1. Pb4SSe2Te (space group R3m, no. 160), biaxially strained by +1% in the (0001) plane: GFN1-xTB (tight binding) strain energy Es 1.221 meV per atom, ⟨σ∥⟩ (tension positive) 0.736 GPa
2. Ru4GeSi3 (space group R3, no. 146), [0001] axis strained uniaxially by +1.2%: DFT (PBEsol) strain energy Es 1.920 meV per atom, uniaxial normal stress (compression negative) 3.946 GPa
3. In2AlGaN4 (space group P3m1, no. 156), [11-20] axis strained uniaxially by -0.8%: GFN1-xTB (tight binding) strain energy Es 0.300 meV per atom, uniaxial normal stress (compression negative) -0.807 GPa
4. VSiC2 (space group P3m1, no. 156), under biaxial strain of +1.6% in the (0001) plane, other dimensions fixed: DFT (PBEsol) (remark: doubtful) strain energy Es 8.277 meV per atom